Within DFT-HSE06, the La_Ti substitution in amorphous HfO2 and amorphous SiO2 stacked between TiN(001) electrodes with 1.7 more O atoms per nm² (z = 0.6 Å from the electrode's outer plane, interface 1 (with amorphous HfO2), 5 N + 1 O coordination, 8.6×10¹³ cm⁻²) (remark: one site in one model; only its sign was checked against measurements) is found to have a ΔΦB,n (> 0 when the effective work function increases) of -0.09 eV. Within DFT-HSE06, Si on Ti's site in a stack of monoclinic HfO2(010) between TiN(001) electrodes with 7.5 more O per nm² (in the interfacial atomic layer of the electrode at interface 1, 5 N and 1 O nearest neighbours, areal density 9.4×10¹³ cm⁻²) (remark: one site in one model; another form of the defect shifts it differently; only its sign was checked against measurements) is found to have a ΔΦB,n (> 0 when the effective work function increases) of -0.07 eV.